Within DFT-HSE06, N$_\text{i}$ in wurtzite gallium(III) nitride (space group P6$_{3}$mc) (charge 0, spin 1/2, about Cs symmetry, nucleus: Ga with 4 N at 1.90 to 1.93 Å, 1.9 Å from the atom with the most spin) (remark: the isotropic part lacks core polarization) is found to have a smallest-magnitude principal value of the ⁶⁹Ga hyperfine tensor of -69.0 MHz, a ⁶⁹Ga principal hyperfine coupling constant (second largest in magnitude) of -74.4 MHz and a gallium-69 hyperfine parameter along the principal axis of strongest coupling of -81.5 MHz.